First-principles data

| formula | case | theory | remark | result |
|---|---|---|---|---|
| freestanding ZrO₂ membrane with (101) faces and 6 cation layers, derived from the polar oIII polymorph (Pca2_1) | c as polar axis, positive polar surface functionalized with OH⁻ and negative one with H⁺, areal density 1 per 37 Å² each | one-shot HSE06 on r2SCAN+rVV10 orbitals and geometries | not checked against measurements; sensitive to the arrangement of H; the k-mesh can miss a band edge | electron affinity (from the bulk band edge, polarization's positive face) 1.40 eV; electron affinity (from the bulk band edge, polarization's negative face) 1.41 eV |
| freestanding HfO₂ membrane with (001) faces and 6 cation layers, derived from the polar oIII polymorph (Pca2_1) | 1×2 slab, polar c axis, OH⁻ and H⁺ adsorbed on the positive and negative faces respectively, 3 of each per 52 Å² cell | HSE06 on r2SCAN+rVV10 geometries | not checked against measurements; sensitive to the arrangement of H; the k-mesh can miss a band edge | electron affinity (from the bulk band edge, polarization's positive face) 2.05 eV; electron affinity (from the bulk band edge, polarization's negative face) 1.26 eV |
| freestanding Hf₀.₅Zr₀.₅O₂ membrane with (010) faces and 8 cation layers, derived from the polar oIII polymorph (Pca2_1) | polar c axis, alternating Hf/Zr planes, 2 × (O → 2 F) per 27 Å² surface cell on each side | one-shot HSE06 on r2SCAN+rVV10 orbitals and geometries | not checked against measurements; the k-mesh can miss a band edge | electron affinity (from the bulk band edge, mean of both faces) 2.77 eV |